Simulation summary

We ran r2SCAN meta-GGA on PtAuAl4 (P4/mmm) and found that its enthalpy of formation is -0.7 eV per atom.
We ran HSE06 hybrid DFT on Cu3AsS4 (Pmn2_1) and found that its enthalpy of formation is -0.3 eV per atom. Measurements on Cu3AsS4 (Pmn21) find a formation enthalpy of -179 kJ/mol (enargite, 298.15 K).
We ran r2SCAN meta-GGA on Ca2Pd3Ge4 (Cmce) and found that its enthalpy of formation is -0.6 eV per atom.
We ran r2SCAN meta-GGA on Sr2AuSi3 (Fmmm) and found that its enthalpy of formation is -0.7 eV per atom.
When LiNb2ReIn2 (P4/mmm) is calculated with DFT (PBEsol), the enthalpy of formation is -0.2 eV per atom.
We ran r²SCAN+rVV10 on Na3NdBi2 (P-3m1) and found that its enthalpy of formation is -0.7 eV per atom.
When CaYAlO4 (I4mm) is calculated with r2SCAN meta-GGA, the enthalpy of formation is -3.5 eV per atom.
When Ba2PbZrO6 (P4/mbm) is calculated with r2SCAN meta-GGA, the enthalpy of formation is -2.8 eV per atom.